We ran PBEsol+DMFT on the (110) surface of Cu2FeSc8 (C2/m) (slab thickness = 4.5 Å) and found that its theoretical energy band gap is 0.0 eV.
We ran DFT-LDA on Np3YSb4 (Pm-3m) and found that its theoretical energy band gap is 0.0 eV.
We ran DFT-LDA on Al4Ba3 (Immm) and found that its theoretical energy band gap is 0.0 eV.
We ran HSE06+D3(BJ) on a nanosheet of titanium monofluoride (TiF) (R-3m) (1 layer thick) and found that its theoretical energy band gap is 0.0 eV.
We ran r²SCAN+rVV10 on CoMo5Ta6 (Immm) and found that its theoretical energy band gap is 0.0 eV.
We ran PBEsol+D3(BJ) on Cu8Au (I4/mmm) and found that its theoretical energy band gap is 0.0 eV.
When In4Zr3HfN8 (I4mm) is calculated with r2SCAN meta-GGA, the theoretical energy band gap is 0.0 eV.
We ran HSE06 hybrid DFT on Ge2Bi3SbSe8 (Pm) and found that its theoretical energy band gap is 0.4 eV.
We ran TM on a (10-10) film of Au5Al (about 13 Å thick ({11-20} on the underlying hexagonal axes), with Hg for the outermost Au) and found that its theoretical energy band gap is 0.0 eV.
When GaZn8Au6 (R-3) is calculated with r²SCAN+SOC, the theoretical energy band gap is 0.0 eV.
When the (10-11) surface of Mg3Ca (P63/mmc) (slab thickness = 11.8 Å) is calculated with HISS, the theoretical energy band gap is 0.0 eV.
When SnTaTi2 (P4/mmm) is calculated with HSE06 hybrid DFT, the theoretical energy band gap is 0.0 eV.
When the (110) surface of RuWTi2 (P4/mmm) (slab thickness = 8.7 Å) is calculated with r²SCAN+SOC, the theoretical energy band gap is 0.0 eV.
When the (100) surface of Ni5Pd2Pt2 (C2/m) (slab thickness = 15.6 Å) is calculated with HISS, the theoretical energy band gap is 0.0 eV.
When the (110) surface of PtCoFe2B2 (Fmm2) (slab thickness = 7.4 Å) is calculated with HSE06 hybrid DFT, the theoretical energy band gap is 0.0 eV.
When RuMnNbTi (F-43m) is calculated with DFT (PBEsol), the theoretical energy band gap is 0.0 eV.
When the (11-20) surface of InAu4Sc2Mg (R-3m) (slab thickness = 9.4 Å) is calculated with SOGGA, the theoretical energy band gap is 0.0 eV.
We ran HISS+SOC on the (100) surface of α-sodium monouranate (slab thickness = 11.4 Å) (remark: doubtful: the k-points may have missed a band edge, or a crossing of bands) and found that its theoretical energy band gap is 4.3 eV.
We ran HSE06 hybrid DFT on Au3Rb2CsAs2 (C2/m) and found that its theoretical energy band gap is 1.7 eV.
We ran r2SCAN meta-GGA on GaFrS2 (C2/c) and found that its theoretical energy band gap is 3.5 eV.
We ran HSE12s on a (110)-oriented film of CuAg3 (slab thickness ca. 8 Å, Miller indices {100} referred to the underlying cubic lattice) and found that its theoretical energy band gap is 0.0 eV.
We ran HSE03 on the (110) surface of Be2SeTe (I-42d) (11.4 Å film) and found that its theoretical energy band gap is 2.6 eV.
We ran HSE06 hybrid DFT on the (11-20) surface of Au3RbSi (R3m) (slab thickness = 17.0 Å) and found that its theoretical energy band gap is 0.0 eV.
When Bi2YLa3Sb2 (Cmmm) is calculated with sX-LDA, the theoretical energy band gap is 0.0 eV.